According to PBEsol + harmonic transition-state theory on rescaled r2SCAN geometries and vibrations, an added oxygen atom in amorphous W2N (averaged over cells, tunneling neglected) (remark: not checked against measurements; a site's energy may be too low, if the glass itself settled; a cell of the glass isn't fully settled; the settled glass's own saddles weren't calculated, which makes the barrier unsure; a most stable site has a host atom moved to another place, and a lower one may have been missed; the glass itself settled at a site, which makes this unsure; one hop may have a higher saddle; for H in metallic glasses such barriers are mostly above the measured ones; a learned potential made the glass; may be off by several orders of magnitude) has a log₁₀ D (D in m²/s) at 25 °C of -57.6, a log₁₀ D (D in m²/s) at 100 °C of -47.3 and a log₁₀ D (D in m²/s) at 400 °C of -29.2.

At the RPBE + harmonic transition-state theory on rescaled r2SCAN geometries and vibrations level, an extra C atom in amorphous Ta36Si14N50 (mean over cells, no tunneling) (remark: not checked against measurements; a cell of the glass isn't fully settled; the settled glass's own saddles weren't calculated, which makes the barrier unsure; a most stable site has a host atom moved to another place, and a lower one may have been missed; mostly host atoms move at a saddle, so the prefactor is poor; for H in metallic glasses such barriers are mostly above the measured ones; a learned potential made the glass; may be off by several orders of magnitude) shows a log₁₀ D (D in m²/s) at 25 °C of -56.2, a log₁₀ D (D in m²/s) at 100 °C of -46.2 and a log₁₀ D (D in m²/s) at 400 °C of -28.7.

At the r2SCAN+rVV10 + harmonic transition-state theory on rescaled r2SCAN geometries and vibrations level, interstitial C (C_{i}) diffusion in Si3Ti5 (No. 193) (in the (001) plane, where transport is slowest) (remark: not checked against measurements; a lower path may have been missed) shows a log10 of the diffusion coefficient in m²/s at 100 °C of -58.3, a log10 of the diffusion coefficient in m²/s at 400 °C of -34.7, a log10 of the diffusion coefficient in m²/s at 800 °C of -23.8, an effective activation energy of diffusivity, −kB d(ln D)/d(1/T), at 400 °C of 3.91 eV and a log10 D0 (D0 in m²/s, T = 400 °C) of -5.4.

According to r2SCAN+rVV10 + harmonic transition-state theory on rescaled r2SCAN geometries and vibrations, C migration by the interstitial mechanism in MoP (P-6m2) (in the fastest direction, within the (001) plane) (remark: not checked against measurements; most of the impurity would be trapped at vacancies, so a measured diffusivity would be lower) has a log10 of the diffusion coefficient in m²/s at 100 °C of -21.7, a log10 of the diffusion coefficient in m²/s at 400 °C of -14.9, a log10 of the diffusion coefficient in m²/s at 800 °C of -11.8, an effective activation energy of diffusivity, −kB d(ln D)/d(1/T), at 400 °C of 1.11 eV and a log10 D0 (D0 in m²/s, T = 400 °C) of -6.6.